Computed values

When the (110) surface of AgCu2Al [P4mm] (8.7 Å film) is calculated with r2SCAN+D3(BJ)+SOC, the workfunction is 4.70 eV.
When Si substituting for In (8-fold site) in Ca3Zn8In3 [C2/m] (1 in 6) is calculated with r2SCAN+D3(BJ), the density of electronic states g(E) within roughly 0.4 eV on either side of the Fermi level is 0.350 states/eV per atom.
When a neutral Hg vacancy (site 3 of 3) in Cd3Hg3S5Te [P3m1] (36-atom cell, from the pure elements) is calculated with r2SCAN+D3(BJ)-ATM+SOC (remark: doubtful: it includes the strain energy of another functional's geometry), the defect formation energy is 2.52 eV.
When Br<sub>Te</sub> (site 2 of 4) in Cd<sub>7</sub>Se<sub>3</sub>Te<sub>4</sub> [P1] (1 of 8 replaced) is calculated with DFT-r2SCAN, the a-axis length is 4.528 Å, the lattice parameter b is 7.840 Å, the unit-cell parameter c is 13.54 Å, the average bond length at the dopant site (4 nearest neighbors) is 2.935 Å and the volume change per atom is 1.067 %.